Calculated properties

Formula & Case & Method & Remark & ΔE_seg (reference: same defect in bulk NiAl, negative = segregation favored) [eV] \\
\hline
diffusion of the pair of substitutional Cu and a vacancy on Ni sites along the coincidence interface of NiAl(110) with Si-terminated 3C-SiC(111) & matched at 10:14 surface cells, rotated by 10.9°, SiC strained by 1.4% and -0.6% & RPBE & the same calculation in r2SCAN missed its lab check; an idealized interface & -0.41 \\
diffusion of the pair of substitutional Ti and a vacancy on Ni sites along the Σ9 (221)[1-10] symmetric tilt grain boundary in CsCl-type NiAl & - & r2SCAN & not checked against measurements & -1.31 \\